formula; case; method; remark; result
amorphous HfO₂ with 6.7 OH/nm²; "HfCl4 adsorbed on a full inhibitor layer of p-toluidine (bound by toluidine + OH* → C7H8N* + H2O; 4.2 per nm²), 1.19 nm² supercell"; ωB97M-V//r2SCAN+rVV10; "not checked against measurements; one patch of a glass that a learned potential made"; ΔE_ads for the molecularly adsorbed state (negative = stable) -0.45 eV
bare Cu(111) slab; "reaction [C6H6N]* + CoCp(CO)2 → C5H5* + [C6H6N]Co(CO)2 (CoCp(CO)2 = dicarbonyl(cyclopentadienyl)cobalt) at a full inhibitor layer of aniline (bound by aniline → C6H6N* + ½ H2; 5.4 per nm²), less one molecule per cell,, 1.48 nm² supercell"; r2SCAN+rVV10; not checked against measurements; reaction energy to the fully separated products, referenced to the separated reactants 1.71 eV
amorphous MoO₃ with an OH density of 4.1 nm⁻², as a model of native Mo oxide; "reaction O-H* + Ru(EtCp)2 → O-Ru(EtCp)* + EtCpH (Ru(EtCp)2 = bis(ethylcyclopentadienyl)ruthenium) at a full inhibitor layer of aniline (bound by aniline + OH* → C6H6N* + H2O; 2.7 per nm²), 1.46 nm² supercell"; r2SCAN+rVV10; "not checked against measurements; a surface atom is drawn up, over an unknown barrier; one patch of a glass that a learned potential made"; "ΔE_r for forming the adsorbed products from the non-interacting reactants 0.80 eV; reaction energy to the fully separated products, referenced to the separated reactants 1.73 eV"
amorphous Al2O3 with 7.2 F per nm²; "tricarbonyl(trimethylenemethane)ruthenium adsorbed on a full inhibitor layer of (dimethylamino)trimethylsilane (bound by SiMe3(NMe2) → SiMe3(NMe2)*; 0.9 per nm²), 1.11 nm² cell, gas at 10 Pa"; transition-state theory on optB88-vdW//r2SCAN+rVV10; "not checked against measurements; one patch of a glass that a learned potential made; the slab has a lower form; with estimated vibrations"; log10 θ_eq of the intact molecule at 250 °C, neglecting reactions -4.0
bare W(110) slab; "reaction MoF6 → MoF5* + F* at a full inhibitor layer of ethanol (bound by EtOH → C2H5O* + ½ H2; 6.7 per nm²), less one molecule per cell,, 1.48 nm² supercell"; optB88-vdW//r2SCAN+rVV10; "not checked against measurements; the inhibitors move aside, over an unknown barrier; the reference layer relaxed to a lower form"; ΔE_r for forming the adsorbed products from the non-interacting reactants -1.87 eV
bare Mo(110); "Mo(CO)6 adsorbed on a full inhibitor layer of diethyl sulfide (bound by Et2S → C2H5S* + C2H5*; 2.6 per nm²), 1.54 nm² cell"; transition-state theory on rev-vdW-DF2//r2SCAN+rVV10; "not checked against measurements; with estimated vibrations"; "activation energy for molecular desorption from the Arrhenius equation at 250 °C 0.38 eV; log10 k_des (k_des in s⁻¹) for desorption of the intact molecule at 150 °C 11.9; log10 k_des (k_des in s⁻¹) for desorption of the intact molecule at 250 °C 12.8"
Si(110) with one H on each top Si atom versus amorphous SiO₂ with 4.1 OH per nm²; initial uptake of Ge2H6 with no inhibitor, under 10 Pa of precursor; transition-state theory on HSE06-D3(BJ)//r2SCAN+rVV10 (no better than guessing on published processes); "r2SCAN+rVV10 missed its lab check on sticking probabilities; first steps on ideal surfaces, not a film's selectivity; one patch of a glass that a learned potential made; the slab has a lower form; this approach missed its lab check on selectivity; uptake on H-terminated Si(110) is rough"; "decimal logarithm of the uptake-rate ratio H:Si(110) to SiO₂ at 500 °C -5.0; decimal logarithm of the uptake-rate ratio H:Si(110) to SiO₂ at 600 °C -4.3"
Si₀.₅Ge₀.₅(100) with Si-OH and Ge-H on every dimer, zigzagging between the two sides of the row; "reaction Ge-H* + MoCl5 → Ge-MoCl4* + HCl at a full inhibitor layer of (dimethylamino)trimethylsilane (bound by SiMe3(NMe2) + H* → SiC3H9* + C2H7N; 3.3 per nm²), 1.22 nm² supercell"; HSE06-D3(BJ)//r2SCAN+rVV10; "not checked against measurements; an electron may have moved between the precursor and the surface; from a constrained structure, not a true saddle; its electronic state is in doubt; one random arrangement of the alloy"; barrier height measured from the adsorbed state 3.72 eV